DFT results

formula  symmetry  system  method  remark  result
BaNi2Si  P63/mmc  -  SevenNet-l3i5 (machine-learned potential)  -  formation enthalpy -0.50 eV per atom
Y3CuZn2  P4/mmm  -  r2SCAN+D3(BJ)-ATM  -  density of states within about 0.2 eV of the Fermi energy 0.757 states/eV per atom
Cu3Si  P63/mmc  (0001)-oriented surface, 10.2 Å thin film  HSEsol  -  computed bandgap 0.00 eV
Ca2Pd3Si  R-3m  Ga substituting for Si, 1 in 4  DFT-HSE06  -  substitution energy -0.01 eV
Ni3Ag3Au2In16  I222  -  DFT (LDA)  doubtful: it includes the strain energy of another functional's geometry  enthalpy of mixing ΔH_mix from the Ibam end members Ag3AuIn8 and Ni3AuIn8 23.67 meV/atom
Ti2V3Al  Amm2  -  PET-MAD-S 1.6 (machine-learned potential)  -  V/N 14.9 Å³ per atom
PdZrSb2  P4/nmm  (100) surface, 6.3 Å film  HSE12s+SOC  doubtful  density of states within about 0.2 eV of the Fermi energy 0.453 states/eV per atom
MgCo4Sn6  I-42m  (001) surface, 4.7 Å film  DFT (LDA)  doubtful  density of states within about 0.2 eV of the Fermi energy 1.313 states/eV per atom
CuSn2GaO4  C2/m  (100)-oriented surface, 5.6 Å thin film  DFT-HSE06  -  mean nearest-neighbour distance 1.939 Å; film thickness t from the outermost nuclear positions 5.053 Å; minimum interatomic distance 1.856 Å
CdZn2S2Se  R3m  (11-20)-oriented surface, 3.9 Å thin film  DFT (LDA)  doubtful: it includes the strain energy of another functional's geometry  surface energy 0.36 J m-2
Sc2In3AlN6  P2/m  P substituting for N (next to 2 Al, 3 In and 1 Sc), 1 in 12  SevenNet-l3i5 (machine-learned potential)  -  substitution energy 1.33 eV
Zr6Ga2Al  -  slab cut parallel to the (10-10) plane, thickness t ≈ 13 Å (ordered-cell indices), In substitution at the outermost Ga sites  N12  -  density of states within about 0.2 eV of the Fermi energy 1.354 states/eV per atom
Al4GeSiO10  Amm2  S dopant on an O site (site 4 of 6), substitution level 1/30  TASK  -  computed maximum gap around the Fermi energy 4.567 eV; computed E_LUMO − E_HOMO 4.567 eV
ScTaO4  Pnc2  -  DD-RSH-CAM  -  strong-absorption edge at α = 10 × 10⁴ cm⁻¹ 6.604 eV; optical reflectance for 589 nm light 11.91 %; index of refraction at 589 nm 2.054; k at 589 nm 0.000; index of refraction at 193 nm 2.789; k at 193 nm 0.056
Cs2AgTlF6  Fm-3m  -  RS-DDH  -  computed E_LUMO − E_HOMO 3.108 eV
AlB2-type NbB2  -  Y dopant on a Nb site, Y doping level: 12.5%  DFT-PBEsol  -  density of states within about 0.4 eV of the Fermi energy 0.312 states/eV per atom
Zr7SnNb2C4N6  Cm  two solute atoms far from each other  DFT-PBEsol  doubtful: the reference from which the result counts may be unsound  pair association energy (negative favors association) -0.064 eV
YAu8Al2  C2/m  Zr dopant on an Y site, substitution level 1/4  DFT-r2SCAN  -  substitution energy 1.45 eV
La7YCo3  P3  neutral missing La atom (site 2 of 3), supercell of 33 atoms  DFT-r2SCAN  doubtful: this method may have relaxed the cell to another structure than the given one  density of states within about 0.4 eV of the Fermi energy 1.000 states/eV per atom
In3Ga3N5As  Cm  O substituting for N (site 4 of 5), 1 in 15  DFT-HSE06  doubtful: it includes the strain energy of another functional's geometry  substitution energy -2.21 eV
BaPtZn3  I4mm  -  DFT (LDA)  -  density of states within about 0.4 eV of the Fermi energy 0.486 states/eV per atom
MnNiF6  R-3  Ti substituting for Mn, 1 in 4  DFT-PBEsol  -  total magnetic moment per cell 17 Bohr magnetons; highest spin moment of any atom 2.592 Bohr magnetons
Cs2PdF4  P4/mmm  Ba dopant on a Cs site, substitution level 1/8  DFT (LDA)  doubtful: it includes the strain energy of another functional's geometry  substitution energy -2.05 eV
LiUN2  I41/amd  (001)-oriented surface, 8.3 Å thin film  SevenNet-l3i5 (machine-learned potential)  -  surface energy 0.69 J m-2